At the ωB97X-D3(BJ) level, the reactant-side complex (gas-phase protolysis, RhCl3 + CH3SH → Rh(CH3S)Cl2 + HCl) (singlet) shows a Rh-Cl distance (bond that the reaction breaks) of 2.28 Å, a Rh-Cl Mayer bond order (bond that the reaction breaks) of 0.89, a H-S distance (bond that the reaction breaks) of 1.35 Å, a H-S Mayer bond order (bond that the reaction breaks) of 0.93, a Rh-S distance (bond that the reaction forms) of 2.18 Å and a Rh-S Mayer bond order (bond that the reaction forms) of 0.97.
At the ωB97X-D3(BJ) level, the transition state of the gas-phase ligand metathesis of RhCl3 with SiH2I2 yielding RhCl2I and SiH2ClI (triplet path) shows a Rh-Cl distance (breaking bond) of 2.33 Å, a Rh-Cl Mayer bond order (breaking bond) of 0.62, a Si-I distance (breaking bond) of 2.73 Å, a Si-I Mayer bond order (breaking bond) of 0.63, a Rh-I distance (forming bond) of 2.54 Å and a Rh-I Mayer bond order (forming bond) of 0.86.